Q: What does TM give for NbMoSe4 in No. 164 (+1.5% uniaxial strain along [11-20])?
A: The density of electronic states g(E) within roughly 0.4 eV on either side of the Fermi level is 0.396 states/eV per atom.

Task: estimate the PBEsol result for LaAgAuGa2 in No. 129.
Answer: formation energy -0.55 eV/atom